Computed values

Calculations on N_O (4-fold site) in BaTiAs2O8 (space group P-3, #147) (1/24 substitution) with r2SCAN+rVV10 yield a calculated widest gap in the density of states around E_F of 1.605 eV and a calculated energy of the lowest unoccupied state relative to the highest occupied state of 0.000 eV. With DFT-PBEsol, we obtain for Sn_Ge (site 1 of 3) in Ca2Ir3NiGe4 (calcium iridium nickel germanide) (space group C222, #21) (1/12 substitution) a density of electronic states g(E) within roughly 0.4 eV on either side of the Fermi level of 0.548 states/eV per atom. Calculations on the (100) facet of Y4ScSb5 (yttrium scandium antimonide) (space group I4/m, #87) (19.1 Å thick film) with DFT-HSE06 yield a density of electronic states g(E) within roughly 0.2 eV on either side of the Fermi level of 0.062 states/eV per atom. Calculations on Ni substituting for Ta in Ta3Sn (space group Pm-3n) (1 in 24) with MACE-MPA-0 (machine-learned potential) yield a substitution energy of 0.32 eV. Calculations on a two-dimensional structure of InCrS3 (indium chromium sulfide) (space group Cmc21, #36) (layer number N = 1) with DFT (LDA) yield a largest atomic spin magnetic moment of 3.243 μ_B. Calculations on the (101) facet of intermetallic Hf4VGa3 (space group I4/mcm, #140) (11.6 Å thick film) with DFT-r2SCAN yield a vacuum work function of 3.77 eV. Calculations on Hf2ZrN2 (space group R3m) with DFT-r2SCAN yield a lattice constant a of 3.215 Å, a lattice parameter c of 23.74 Å, a ρ of 11.16 g/cm³, an average nearest-neighbor distance of 2.242 Å and a shortest interatomic distance of 2.217 Å. Calculations on neutral Hf_Zn (next to 8 Hf) in intermetallic Hf6MnZn5 (space group Immm, #71) (relative to the pure elements, supercell of 24 atoms) with DFT-PBEsol yield a ΔE_f of 1.90 eV. With TM, we obtain for Te_P in TaCo2P2 (tantalum cobalt phosphide) (space group P-3m1, #164) (1/12 substitution) (remark: doubtful: it includes the strain energy of another functional's geometry) a substitution energy of 3.03 eV. With HSE12+SOC, we obtain for the (11-20) surface of Na2ThF6 (space group P-31m) (5.6 Å film) a calculated E_g (direct) of 8.424 eV. Calculations on Sr_Ba in BaCaZnSe3 (barium calcium zinc selenide) (space group Cmcm, #63) (1/6 substitution) with TPSSh yield a calculated widest gap in the density of states around E_F of 2.606 eV and a calculated energy of the lowest unoccupied state relative to the highest occupied state of 2.606 eV. Calculations on In3Al2BAs6 (space group Cm) with SOGGA11 yield a formation enthalpy of -0.16 eV/atom.